Task: estimate the r²SCAN result for Gd3RuO6 [Ia-3] (remark: the magnetic order is undecided).
Answer: largest site-resolved magnetic moment 6.84 μB, magnetic polarization J 0.48 T and energy change from FM to the most stable non-FM ordering -6 meV per magnetic atom

Q: What does r2SCAN+rVV10 give for Th8SbAs3O4N4 [P3m1]?
A: The total magnetic moment per atom is 0.00 Bohr magnetons per atom.

Q: What does r²SCAN give for Sr4FeCu2ZnGe4 [P3m1]?
A: The V/N is 24.0 A^3/atom.

Task: estimate the r²SCAN result for LiV2Cr2Co2B12 [Immm] (no spin).
Answer: density ρ 5.30 g cm⁻³, E_coh 5.80 eV/atom and electronic DOS g(E_F) 0.233 per eV per atom

Q: What does r2SCAN+rVV10 give for Ti2Au5As2 [P2_1/m]?
A: The density ρ is 12.97 g cm⁻³, the energy relative to competing phases is 42 meV atom⁻¹, the E_coh is 4.33 eV/atom and the electronic DOS g(E_F) is 0.46 per eV per atom.

Q: What does r2SCAN+U give for BaLaMnFeO6 [R3]?
A: The E_f is -2.66 eV/atom.

Q: What does HSE give for Lu2Cr6MoN9 [R-3]?
A: The density ρ is 8.22 g cm⁻³ and the energy relative to competing phases is 81 meV atom⁻¹.

Q: What does r²SCAN give for Sr2Y2CP2 [R-3m]?
A: The V/N is 27.6 A^3/atom.

Q: What does r²SCAN give for the Na3MoN3(100) surface [Pc] (remark: may be polar)?
A: The surface energy per unit area is 0.65 J m-2.

Task: estimate the r²SCAN result for Sr9Nb7O24 [R-3].
Answer: V/N 13.5 A^3/atom

Task: estimate the r2SCAN+rVV10 result for MgCdSe2 [Pna21].
Answer: bulk modulus B_0 52 GPa

Q: What does r²SCAN give for Zn3RuO5 [Pmn2_1]?
A: The total magnetic moment per atom is 0.00 Bohr magnetons per atom.

Q: What does r2SCAN+DMFT at 600 K with a fixed double counting give for W2Fe6C [Pmmm] (double counting: fixed, kelvin: 600)?
A: The percentage of magnetic-ion-derived states at the poorer edge of the DMFT gap E_g, reported as 0 if E_g is zero or set by a wide band is 0.00 %.

Task: estimate the r²SCAN result for the (112) surface of Mn4RuIr2Ga [I-4m2].
Answer: vacuum work function 4.35 eV

Q: What does r2SCAN+U give for Ni2MoO6 [C222]?
A: The V/N is 14.0 A^3/atom.

Q: What does r2SCAN+U give for Cu2Ni2O5 [P-3m1]?
A: The largest site-resolved magnetic moment is 1.63 μB, the magnetic polarization J is 0.00 T and the energy change from FM to the most stable non-FM ordering is -121 meV per magnetic atom.